The point defect Ti_Al in wurtzite AlN in P63mc (charge -1, spin 1, about C3v symmetry, nucleus: Al with 4 N at 1.85 to 1.92 Å, 2.93 Å from the atom with the most spin, mean of 3 alike) was studied in DD-PBE0 on HSE06 geometries (remark: the sign means little, as η is near 1), where its e²qQ/h of ²⁷Al equals -1.85 MHz.